DFT results

DD-PBE0 run on an interstitial O2 molecule in amorphous In-Ga oxide (In:Ga = 1:5) (remark: a learned potential made the glass; not checked against measurements; only 4 of 8 sites gave a value; it may sooner change its charge at most sites; a lower hop is often missed; one hop doesn't show how mobile it is; the sites that gave a value needn't be typical) finished: standard deviation across sites next to voids of the minimum single-jump diffusion barrier of O2 (q = 0) = 0.79 eV
HSE06 (relaxed in HSE06) run on molecular O2 at an interstitial site in a-In-Ga-O (In:Ga atomic ratio 1:2) (remark: a learned potential made the glass; not checked against measurements; it may sooner change its charge at most sites; a lower hop is often missed; one hop doesn't show how mobile it is; the sites that gave a value needn't be typical) finished: standard deviation across sites next to voids of the minimum single-jump diffusion barrier of O2 (q = 0) = 0.89 eV